Calculated properties

clean α-Al₂O₃(0001) surface, surface O atom (bonded to 2 Al, and to C of the adsorbate; 0.4 Å above the adsorbate-free surface's top heavy atom) beside intact adsorbed dicobalt hexacarbonyl tert-butylacetylene, adsorbate coverage of 0.73 per nm² by HSE06 ΔSCF on r2SCAN+rVV10 geometries (remark: its lab check passed, but had no case like this; a bond of the surface opens) -> core-level O 1s binding energy (from the vacuum level of the adsorbate-free surface, calibrated to one measured line) 537.88 eV, core-level O 1s binding-energy shift (relative to the substrate's own line) 2.64 eV
chlorine interstitial defect in amorphous In-Ga-Zn oxide of metal composition In:Ga:Zn = 4:2:3, at a site where it rests at charge -1 as a chloride ion, with Cl bonded to Zn at 2.62 Å, In at 2.71 Å, Zn at 2.78 Å, In at 2.82 Å, In at 2.82 Å, Fermi level at the conduction band minimum, against ½Cl2 by DD-PBE0 (remark: a learned potential made the glass; not checked against measurements; one site in one model; includes a lasting rearrangement of the glass) -> formation energy (charge -1) -1.79 eV
Ga₂O₃ (amorphous), Ga atom (bonded to 5 O; 3.31 Å from the defect) at an O vacancy holding one H (charge +1; as H on metal; the missing O was bonded to 3 Ga; nearest metals Ga at 1.9 Å, Ga at 2.2 Å, Ga at 2.6 Å, Ga at 2.7 Å and Ga at 2.9 Å) by HSE06 on r2SCAN geometries (remark: such values missed their lab check; a learned potential made the glass) -> quadrupole coupling C_Q of ⁷¹Ga 10.7 MHz
In_4/β-Mo₂N(001) (bare surface), lowest-energy geometry found, no chemical reaction with the support by DFT-PBEsol (remark: the same calculation in r2SCAN+rVV10 missed its lab check) -> binding energy per atom against isolated adatoms (positive if bound) 0.09 eV, energy to detach one atom as an isolated adatom 0.18 eV, binding energy per atom against free atoms (positive if bound) 3.31 eV, energy to split into adsorbed clusters of 2 and 2 atoms 0.65 eV
Sb_Ti defect at a depth of 0.6 Å in Si/Ti-terminated C54-TiSi₂(131), off-site relaxation of Sb, indices for a cell with a < b < c by RPBE on rescaled rev-vdW-DF2 geometries (remark: the same calculation in rev-vdW-DF2 missed its lab check on pure metals) -> substitution energy (Sb taken from gaseous SbH3 minus 3/2 H2, Ti returned to solid Ti) 1.03 eV, segregation energy (from the like site 4.6 Å deep, negative if this site is favored) -2.44 eV
orthorhombic Hf0.5Zr0.5O2(100) on amorphous SiO2, added Al atom (bonded to 4 O at 1.83 to 1.96 Å and 1 Si at 2.53 Å; 1.5 Å into the orthorhombic Hf0.5Zr0.5O2 from the interface) at an O vacancy with 2 Al in place of Hf and Zr beside it (charge -2; 1.0 Å into the orthorhombic Hf0.5Zr0.5O2 from the interface) in a stack by PBEsol ΔSCF on HSE06 geometries (remark: atoms' shifts narrowly missed their lab check; one small model of the interface; the alloy is an ordered stand-in) -> core-level Al 2p binding energy (from the valence band maximum of orthorhombic Hf0.5Zr0.5O2, calibrated to one measured line) 71.72 eV
bare (110)-oriented NiAl surface, ordered monolayer of the phosphonic acid C11H26NO3P (R-PO(OH)2 → RPO3H* + ½ H2, R = 11-aminoundecyl), surface density 3.46 molecules per nm², 2 in each cell by rev-vdW-DF2 (remark: this kind of calculation missed its lab check; such changes were mostly too negative) -> change in work function on coating -1.86 eV
SiH3N(CH3)2 adsorbed on Si-terminated tetragonal MoSi2(112) precovered with 6.5 Br per nm², 1.24 nm² cell by rev-vdW-DF2 (remark: the surface itself rearranges; the layer rearranges into a higher form than its reference, and a lower one may exist; the layer has a lower arrangement that the search missed) -> net Bader charge on the adsorbate -0.02 e, work function change on adsorption -0.89 eV, highest harmonic wavenumber of the adsorbate 3079 cm-1
the reaction Ir(EtCp)(chd)* + O* → Ir(cyclo[C(CHCH3)CHCHCHCH])(chd)* + OH* on Ir(111) precovered with 7.4 O per nm², 1.61 nm² cell, chd: 1,3-cyclohexadiene by harmonic transition-state theory on rev-vdW-DF2 (remark: this method missed its lab check on clean surfaces' barriers; includes a transfer of charge that depends on the cell, and is probably overstated; an adsorbed state may be short-lived; may be too fast, as any rise to the separated fragments isn't counted) -> log10 of the forward rate constant in s⁻¹ (200 °C, per site at unit coverages) 3.9, log10 of the forward rate constant in s⁻¹ (300 °C, per site at unit coverages) 5.5, log10 of the forward rate constant in s⁻¹ (400 °C, per site at unit coverages) 6.6
baddeleyite (ZrO₂), Ta_{Zr}–Hᵢ center, charge -1, C1 symmetry, local vibrational mode: the 2nd highest of 3 by RPBE at r2SCAN's lattice -> harmonic wavenumber 1233 cm-1
4H-SiC in P63mc, Na on C's site, 4H polytype, hexagonal (h) C site, charge +2, 1 unpaired electron, Na relaxed off the site, like an interstitial beside a vacancy by r2SCAN + T-matrix (remark: not checked against measurements; the defect's scattering is probably a little low; a charged defect's resonance can depend on the cell's size; leaves out scattering by the defect's spin or reorientation) -> lowest resonant phonon-scattering frequency (sharp or broad, from the scattering phase shifts) 3.4 THz
a-InGaZnO (In:Ga:Zn = 4:1:1), O atom (bonded to 2 In and 1 Ga; 2.84 Å from the defect) at interstitial H (charge -1; as H on metal; nearest metals Zn at 1.7 Å, In at 1.8 Å, Ga at 2.8 Å, In at 3.3 Å and In at 3.4 Å) by LAK on r2SCAN geometries (remark: such values missed their lab check; a learned potential made the glass; usually not the lowest form at this charge) -> quadrupole coupling C_Q of ¹⁷O 4.26 MHz